Ba$_2$MgAu$_4$Ge$_3$ [P$\bar{4}$m2, tetragonal] was studied in r2SCAN, where its absorption cross section per particle volume (C$_{abs}$/V) for a small sphere immersed in water, 400 to 700 nm equals 19 μm²/μm³ and its absorption cross section per particle volume (C$_{abs}$/V) for a small sphere immersed in water, 700 to 1350 nm equals 7.2 μm²/μm³.
Within r²SCAN shifted to the HSE06 gap, LiLaCe$_2$N$_4$ [Cmcm, orthorhombic] is found to have a refractive index in the long-wavelength limit of 2.91, an electronic contribution to the dielectric constant of 8.47, a RI at 589 nm of 3.37, a birefringence Δn at long wavelengths of 0.121, a 589 nm birefringence of 0.214 and a direct absorption onset at α = 1 μm⁻¹ of 2.27 eV.